Crystal & Symmetry & Theory & Remark & Formation energy [eV per atom] \\
\hline
MgZn$_2$WP$_4$ & I$\bar{4}$2m, no. 121 & r2SCAN & - & -0.2 \\
SnGe & P4/nmm & optB88-vdW & - & 0.2 \\
Al$_7$P$_2$As$_3$Bi$_2$ & R3m, no. 160 & optB88-vdW & doubtful: it includes the strain energy of another functional's geometry & -0.4 \\
NaAgAu2Se2 & C2/m & optB88-vdW & - & -0.3 \\
Sn$_3$Si$_4$C$_3$ & Cm, no. 8 & r²SCAN+D3(BJ)-ATM & - & 0.3 \\
RhCoIr$_2$Ba$_2$B$_4$ & C222 & HSE06 & - & -0.5 \\
Ba$_4$N$_2$BrI & R$\bar{3}$m, no. 166 & LDA & - & -1.5 \\
Mo$_2$PtRh & P4/mmm, no. 123 & MS2 & doubtful: it includes the strain energy of another functional's geometry & -0.3 \\
LiIr & P$\bar{6}$m2, no. 187 & HSE06 & doubtful: it includes the strain energy of another functional's geometry & -0.2 \\
PtCuAgSb & F$\bar{4}$3m, no. 216 & SevenNet-0 (machine-learned potential) & - & 0.0 \\
SrCaMgS3 & C2/c & WC & - & -1.9 \\
Ba1 Hf2 O6 Sr1 & R3, #146 & HSE06 & - & -3.4 \\
Hf$_2$Pt$_2$Se$_7$Te & Pm, no. 6 & rVV10 & - & -0.7 \\
BaAg$_2$Si$_2$ & I4/mmm, no. 139 & SevenNet-l3i5 (machine-learned potential) & - & -0.3 \\
LiRhPdZn & F$\bar{4}$3m, no. 216 & PBEsol & - & -0.3 \\
Rh$_2$Sb & P6$_3$/mmc, no. 194 & PBEsol & - & 0.0 \\
SnGePAs & R3m, no. 160 & PBEsol & - & 0.1 \\
Cd$_3$Zn$_4$Te$_7$ & R3m, no. 160 & PBEsol & - & -0.4 \\
NaMg$_4$SbBi$_2$ & P4/mmm, no. 123 & r2SCAN & - & -0.4 \\
InTiPt$_6$ & P4/mmm, no. 123 & rev-vdW-DF2 & - & -0.7 \\
In$_2$SnSe & I$\bar{4}$2d, no. 122 & r²SCAN+rVV10 & - & -0.3 \\
CaYbCo$_4$Ge$_4$ & Cmmm, no. 65 & MACE-MPA-0 (machine-learned potential) & - & -0.5 \\
W$_2$STe$_2$Se & Cm, no. 8 & rVV10 & doubtful: it relaxed to a cell whose proportions differ from the given one's by over 8% & -0.3 \\
La$_2$YO$_3$ & P$\bar{3}$m1, no. 164 & TM & - & -3.0 \\
Hf$_2$WAl$_3$ & R$\bar{3}$m, no. 166 & HSE06 & - & -0.4 \\
Sn$_4$SSe$_7$ & P3m1, no. 156 & optB88-vdW & doubtful: it includes the strain energy of another functional's geometry & -0.3 \\
TaVN$_2$ & Pmm2, no. 25 & HSE06 & - & -1.2 \\
Ba$_4$MgTe$_5$ & I4/mmm, no. 139 & rSCAN & doubtful: it includes the strain energy of another functional's geometry & -1.8 \\
CdY$_2$ScC & P4/mmm, no. 123 & r2SCAN & - & -0.5 \\
SrRh$_4$P$_3$ & P4/mmm, no. 123 & PBEsol & - & -0.9 \\
Ca2PdPt & Fm-3m & r2SCAN & - & -0.8 \\
YLu$_5$Ru$_4$In$_2$ & I4/mmm, no. 139 & r2SCAN & - & -0.6 \\